Cu₂HgGeTe₂S₂ (C2), temperature: 300, mass of: Hg, mass: 112.4
functional: Boltzmann equation in r2SCAN, with Hg's mass set to 112.4
remark: without scattering by electrons
b-axis lattice thermal conductivity at room temperature (BTE, r2SCAN) with the atomic mass of one element changed: 2.09 W/m·K
phonon thermal conductivity in the c direction at room temperature from the BTE with r2SCAN force constants and one element assigned a different mass: 2.22 W/m·K

YMoC₂ (Pnma), (001) surface
functional: DFT-PBEsol
electron work function: 4.5 eV

Ga₃AlN₄ (Pm)
functional: DFT (r2SCAN)
r2SCAN full-QHA average linear CTE at room temperature: 3.7 ppm/°C
percentage of the positive CTE contribution offset by negative-Grüneisen modes at room temperature (r2SCAN): 0.00 %

BaCu₂As₄ (Fddd), (013) surface
functional: DFT (r2SCAN)
electron work function: 4.0 eV

Bi12AlO20 (I23), (211) surface
functional: r2SCAN+rVV10
surface formation energy: 0.7 J m-2

Ti₃Nb₂Mo (C2/m)
functional: DFT (r2SCAN)
E_f: 0.0 eV per atom

BeGeN₂ (Pna2₁)
functional: r2SCAN's bands fitted to HSE06's (with spin-orbit coupling)
SOC-included HSE06 gap of the input bands: 5.03 eV

Ca₆HfS₈ (Fm3̄m)
functional: Boltzmann equation in r2SCAN
r2SCAN BTE coherent share of κ_lat at room temperature: 6.37 %
ratio of κL in the most conductive direction to that in the least conductive at room temperature (Boltzmann transport, r²SCAN): 1.00
minimum over directions of the lattice thermal conductivity κl at room temperature from r2SCAN Boltzmann transport: 5.46 W/m·K
average relative linewidth ⟨Γ/ω⟩ at room temperature from the r2SCAN phonon Boltzmann equation: 0.96 %
average κL at room temperature (BTE, r2SCAN): 5.46 W/m·K
mean phonon thermal conductivity κph at room temperature and 20 nm grain size calculated with the r2SCAN functional: 2.43 W/m·K

Ti₃ZnO (Cmcm)
functional: DFT (r2SCAN)
density: 5.58 g/cm3
energy above the convex hull of competing phases: 0 meV/atom
cohesive energy Ec: 4.98 eV per atom
DOS(EF): 0.62 per eV per atom

wolframite-type ScNbO4 (P2/c)
functional: hybrid DFT (HSE06)
high-frequency dielectric constant: 4.57
lowest Γ-point optical vibrational wavenumber: 141 1/cm
highest zone-centre phonon wavenumber with the longitudinal-optical (LO) correction: 868 1/cm

ZnMoO₂ (C2/m), carriers: both
functional: HSE06 with spin-orbit coupling where it matters, over all directions
remark: without spin-orbit coupling
conduction-band effective mass: 0.43 m0

CsCl-type YIn
functional: isotropic Eliashberg theory in r2SCAN
r2SCAN-based isotropic Migdal–Eliashberg critical temperature corrected for spin-orbit interaction where applicable: 0.0 K

Cu₃ZnV₄O₁₄ (P1), gap: own, wavelength: 193, period: 100, width: 30, height: 150
functional: Meep, on r2SCAN+U
polarization extinction ratio (PER) of the wire grid at 193 nm: 23.7 dB
optical transmission through the wire-grid polarizer (WGP) at 193 nm: 28 %

Y₂Pt₂In (P4/mbm)
functional: DFT-PBEsol
300 K resistivity of 8-nm-wide square nanowires calculated with spin-orbit interaction: 44.4 micro-ohm cm

Mg₂Pd₃Au (Cmmm)
functional: DFT (r2SCAN)
E_f: -0.6 eV per atom

Mg₄V₂O₉ (P3̄c1)
functional: r2SCAN+U
bulk modulus B0: 169 GPa

bcc Fe (Im-3m)
functional: DFT (r2SCAN)
density: 7.88 g/cm3
energy above the convex hull of competing phases: 0 meV/atom
cohesive energy Ec: 4.66 eV per atom
DOS(EF): 0.73 per eV per atom
experimental value: density 7.87 g/cm³ (at STP), cohesive energy 4.28 eV per atom (bcc, extrapolated to 0 K)

Bi₂₄O₃₃(AsO₄)₂ (P222)
functional: DFT (r2SCAN)
density: 8.88 g/cm3
energy above the convex hull of competing phases: 3 meV/atom
cohesive energy Ec: 3.97 eV per atom

CaGa₂N₂ (R3̄m)
functional: phonons at Γ and the response to a field (r2SCAN)
DC dielectric constant specified in the AMSET settings: 15.2
effective POP energy: 75 meV

GdBi₃Fe₄O₁₂ (Pm)
functional: DFT (r2SCAN)
calculated VBM–CBM gap: 1.6 eV

Sr₂SnBi₂ (Cmc2₁), (150) surface
functional: r2SCAN+rVV10
surface formation energy: 0.5 J m-2

Rb₃BiO₄ (R3c)
functional: HSE06, with r2SCAN's spin-orbit correction
calculated band gap energy Eg of the photodiode material: 3.30 eV

raspite (PbWO4) (P21/c)
functional: r2SCAN+rVV10
highest AO figure of merit for longitudinal acoustic waves: 42.93 10⁻¹⁵ s³/kg
maximum Brillouin figure of merit n⁷p²/(ρv): 787 10⁻⁹ m² s/kg
mean refractive index change per unit pressure: 14.97 10⁻³ per GPa
stress-optical constant C_max: 25.51 per TPa

SrLaFeRuO₆ (Pc)
functional: DFT (r2SCAN)
bulk modulus B0: 177 GPa

wurtz-stannite CZSiS
functional: DFT (r2SCAN)
E_f: -0.7 eV per atom

K2NiF4-type dicalcium germanate
functional: evGW0
calculated VBM–CBM gap: 6.5 eV

ScZr₂N₃ (Immm), spin-orbit: if heavy
functional: anisotropic Eliashberg theory in r2SCAN
superconducting transition temperature from anisotropic Eliashberg theory in r2SCAN, including any correction for spin-orbit coupling: 3.9 K

ilmenite-type MgSnO3 (R-3)
functional: DFT (r2SCAN)
volume per atom: 11 A^3/atom

Cu3AsSe3S (Cm)
functional: DFT (r2SCAN)
cutoff MFP giving half of the total lattice thermal conductivity at room temperature by the BTE with the r2SCAN meta-GGA: 100.3 nm
relative weight of four-phonon processes in the scattering of heat-conducting phonons at room temperature (r2SCAN Boltzmann transport): 11.3 %

GaTe (gallium(II) telluride) (R3m), (0001) surface
functional: r2SCAN+rVV10
surface formation energy: 0.1 J m-2

Ti₃TaC (C2/m)
functional: DFT (r2SCAN)
volume per atom: 15 A^3/atom

SmZrSn (I4/mmm)
functional: DFT (r2SCAN)
principal plasma energy ratio ħω_p,mid/ħω_p,max: 1
solar absorption efficiency of a flat surface: 51 %
visible light transmission (VLT) at 200 nm film thickness: 0.00 %
plasmonic FOM (−Re ε/Im ε) at 555 nm: 0.00
reflectance at 555 nm: 48 %
absolute reflectance anisotropy between polarizations at 555 nm: 9 points